Computed values

At the TPSS level, Ta4Nb4HfTiC10 (No. 10) (remark: doubtful: it includes the strain energy of another functional's geometry) shows a mixing enthalpy with respect to R-3m Ta2Nb2TiC5 and R-3m Ta2Nb2HfC5 of 3.441 meV atom⁻¹.